Calculated properties

crystal, space group, system, method, result
rhombohedral Ga₄CdSb₄S, "R3m, rhombohedral", "(011̄20) surface, terminated by half a layer of CdS over Ga₄Sb₄", r2SCAN+rVV10, average surface energy of the two slab faces 0.69 J/m²; isotropic part of the mean tensile surface stress 0.4 N/m
Cu3Mg(OH)6Cl2, P-3m1, -, r2SCAN+rVV10, net magnetic moment of the monolayer 3 μB per formula unit; monolayer thickness between outermost atomic centers 4.05 Å; lattice strain on going from bulk to free-standing monolayer 0.0 %; interlayer spacing in the crystal 5.72 Å; minimum interlayer atom–atom distance 2.26 Å